Simulation summary

## CuInSe2 with 10^20.3 zinc dopant atoms per cubic centimetre, synthesized at 950 °C with the anion share set to 0.8 and the copper share to 1
HSE with 33% exact exchange results
acceptor level: 0.0386 eV
log10 of the solubility per cm³: 21.15
supersaturation: -0.218 eV

## monoclinic HfZrO2 in Cm
r2SCAN results
bulk modulus: 216 GPa

## La2C2Te in Cmcm, (001) surface
r2SCAN+rVV10 results
surface energy: 1.15 J/m²

## orthorhombic Ca3Au in Pnma, (010) surface plane
PBE results
surface energy: 0.49 J/m²

## trigonal NaTi2Cd2C in P-3m1
r2SCAN results
energy of formation: -0.41 eV per atom

## orthorhombic SmIr2B2 in Fddd
r2SCAN results
remark: 4f moments left out
net moment: 0.00 μB per atom

## rhombohedral Ba2ZnTeO6 in R-3m
r2SCAN results
depth of the self-trapped hole's level: 1.79 eV
hole self-trapping energy: 0.53 eV

## In6TeO12 in R-3
r2SCAN results
net moment: 0.00 μB per atom

## orthorhombic Sn2SiO4 in Ima2
r2SCAN+rVV10 results
energy of formation: -2.06 eV per atom

## tetragonal NdNiSb in P4/nmm
r2SCAN results
density: 7.98 g/cm³
energy above competing phases: 99 meV/atom
states at Fermi level: 0.40 per eV per atom

## rhombohedral TlCaF3 in R3c
r2SCAN results
density: 5.73 g/cm³
energy above competing phases: 35 meV/atom
cohesive energy: 4.63 eV/atom

## H3CO–Si(O)(O)–Si–NH2 surface dimer
PBE results
strain and crowding energy: 0.72 eV per dimer

## Ruddlesden-Popper Ba2ZrO4 in I4/mmm
r2SCAN with spin-orbit coupling, ΔSCF scaled to measurement results
energy of Bi³⁺'s A band in absorption: 4.25 eV

## triclinic Re2TeSe3 in P-1
r2SCAN+rVV10 results
density: 9.07 g/cm³
energy above competing phases: 23 meV/atom
cohesive energy: 4.79 eV/atom

## Sb in GaN
HSE06 with charge correction, and PBE+U band edges corrected to HSE06 results
level above the valence edge: 1.188 eV
luminescence energy: 1.77 eV

## orthorhombic ScMg2Al20 in Amm2, non-spin-polarized
r2SCAN results
density: 2.75 g/cm³
cohesive energy: 3.51 eV/atom
states at Fermi level: 0.356 per eV per atom